Cu4HfScSi8Zr2 [I4mm] / LDA (remark: doubtful: it includes the strain energy of another functional's geometry) / formation energy -0.55 eV/atom
InN2Sc [P4/mmm] / LDA / formation energy -1.30 eV/atom
CoFe3Ni4 [Pm] / PBE (remark: doubtful: it includes the strain energy of another functional's geometry) / formation energy 0.01 eV/atom
B2 ClK [Pm-3m] / PET-OMAD-S (machine-learned potential) / formation energy -1.93 eV/atom; vs expt.: ClK (NaCl type, Fm-3m): formation enthalpy -436 kJ/mol
CdO7V2Zn [C2] / PBEsol / formation energy -2.03 eV/atom
MnP-type NiSi / vdW-DF-C09 (remark: doubtful: it includes the strain energy of another functional's geometry) / formation energy -0.53 eV/atom; vs expt.: formation enthalpy -20.6 kcal/mol (298 K)
PbSc3 [I4/mmm] / BLYP / formation energy -0.24 eV/atom
AlSe4V [P2/m], isolated sheet, 1L nanosheet / PET-OMat-S (machine-learned potential) (remark: doubtful: it includes the strain energy of another functional's geometry) / formation energy -0.60 eV/atom
γ-NOTa / PBE (remark: doubtful: it includes the strain energy of another functional's geometry) / formation energy -1.91 eV/atom
TiSn2GeO8 [P-1] / MACE-MPA-0 (machine-learned potential) / formation energy -2.12 eV/atom
N8Si3Zr3 [C2] / PET-OMat-S+D3(BJ) (machine-learned potential) / formation energy -1.30 eV/atom
CdMgAl4O8 [F-43m] / r2SCAN+D3(BJ) (remark: doubtful: it includes the strain energy of another functional's geometry) / formation energy -2.96 eV/atom
Cd2O7Zn5 [R3m] / PBE / formation energy -1.26 eV/atom
tuite (Ca3O8P2) / PBEsol / formation energy -2.97 eV/atom; vs expt.: Ca3O8P2 (trigonal, R3c): formation enthalpy -4125 kJ/mol
LuAlO3 [R3c] / PBE+D4 (remark: doubtful: it includes the strain energy of another functional's geometry) / formation energy -3.36 eV/atom
Ba2O9PbTi3 [P3m1] / WC (remark: doubtful: it includes the strain energy of another functional's geometry) / formation energy -2.93 eV/atom